{"formula": "monoclinic LuYCl₆", "sg": "No. 14", "xc": "r²SCAN+rVV10", "density [g cm⁻³]": 3.58, "cohesion energy [eV atom⁻¹]": 4.73}
{"formula": "orthorhombic SrLaScO₄", "sg": "No. 36", "xc": "DFT (r2SCAN)", "density [g cm⁻³]": 5.40, "formation energy ΔEcp relative to the most competing phases [meV/atom]": 33, "cohesion energy [eV atom⁻¹]": 6.57}
{"formula": "pyrargyrite Ag₃SbS₃", "xc": "r²SCAN+rVV10", "density [g cm⁻³]": 5.86, "formation energy ΔEcp relative to the most competing phases [meV/atom]": 15, "cohesion energy [eV atom⁻¹]": 3.27, "experimental value": "density 5.85 g/cm³ (pyrargyrite, 298 K)"}
{"formula": "tetragonal Nb₃Si", "sg": "No. 121", "xc": "DFT (r2SCAN)", "density [g cm⁻³]": 7.52, "formation energy ΔEcp relative to the most competing phases [meV/atom]": 46, "cohesion energy [eV atom⁻¹]": 6.44, "density of states at the Fermi level [per eV per atom]": 0.49, "experimental value": "Nb3Si (Ti3P type, P42/n): density 7.52 g/cm³ (from lattice parameters)"}
{"formula": "zircon ErVO₄", "xc": "DFT (r2SCAN)", "density [g cm⁻³]": 6.04, "formation energy ΔEcp relative to the most competing phases [meV/atom]": -160}
{"formula": "Co2Mn3TiO8", "sg": "C2/m", "xc": "DFT (r2SCAN)", "density [g cm⁻³]": 5.04, "formation energy ΔEcp relative to the most competing phases [meV/atom]": 43, "cohesion energy [eV atom⁻¹]": 5.39, "density of states at the Fermi level [per eV per atom]": 0.15}
{"formula": "hexagonal ThPtGe", "sg": "No. 194", "xc": "DFT (r2SCAN)", "density [g cm⁻³]": 12.67, "cohesion energy [eV atom⁻¹]": 6.36, "density of states at the Fermi level [per eV per atom]": 0.287}
{"formula": "vacancy-ordered double perovskite Cs₂TeCl₆", "xc": "r²SCAN+rVV10", "density [g cm⁻³]": 3.60, "formation energy ΔEcp relative to the most competing phases [meV/atom]": -107, "cohesion energy [eV atom⁻¹]": 2.94, "experimental value": "density 3.51 g/cm³ (cubic)"}
{"formula": "rhombohedral NaHCl₂", "sg": "No. 166", "xc": "DFT (PBE)", "density [g cm⁻³]": 1.63, "formation energy ΔEcp relative to the most competing phases [meV/atom]": 10, "cohesion energy [eV atom⁻¹]": 2.73}
{"formula": "tetragonal spinel CuMn₂O₄", "xc": "r²SCAN+U", "density [g cm⁻³]": 5.34, "formation energy ΔEcp relative to the most competing phases [meV/atom]": 25, "density of states at the Fermi level [per eV per atom]": 0.31, "experimental value": "CuMn2O4 (Fd-3m): density 5.01 g/cm³"}
{"formula": "trigonal YCoI", "sg": "No. 164", "xc": "r²SCAN+rVV10", "density [g cm⁻³]": 5.75, "cohesion energy [eV atom⁻¹]": 4.46, "density of states at the Fermi level [per eV per atom]": 0.247}
{"formula": "rhombohedral Cr₂SbO₃(BO₃)", "sg": "No. 146", "xc": "DFT (r2SCAN)", "density [g cm⁻³]": 4.45, "formation energy ΔEcp relative to the most competing phases [meV/atom]": 52, "cohesion energy [eV atom⁻¹]": 5.45}
{"formula": "paramelaconite (Cu₄O₃)", "xc": "DFT (r2SCAN)", "density [g cm⁻³]": 6.06, "formation energy ΔEcp relative to the most competing phases [meV/atom]": 2, "cohesion energy [eV atom⁻¹]": 4.09, "experimental value": "density 6.04 g/cm³ (paramelaconite, tetragonal)"}
{"formula": "tetragonal ThSb₂", "sg": "No. 129", "xc": "r²SCAN+rVV10", "density [g cm⁻³]": 8.94, "cohesion energy [eV atom⁻¹]": 4.91, "density of states at the Fermi level [per eV per atom]": 0.335}
{"formula": "tetragonal BaMn₂SbAs", "sg": "No. 107", "xc": "DFT (r2SCAN)", "density [g cm⁻³]": 5.74, "formation energy ΔEcp relative to the most competing phases [meV/atom]": 13, "cohesion energy [eV atom⁻¹]": 3.64}
{"formula": "triclinic NbSiBr₈", "sg": "No. 2", "case": "without spin polarization", "xc": "r²SCAN+rVV10", "density [g cm⁻³]": 3.70, "cohesion energy [eV atom⁻¹]": 3.29}